Q: What does r2SCAN+D3(BJ)-ATM give for CuYOTe in P4/nmm, #129?
A: The formation enthalpy is -2.05 eV/atom.

Q: What does DFT-LDA give for Ir2Si3 in P63/mmc, #194?
A: The formation enthalpy is -0.58 eV/atom.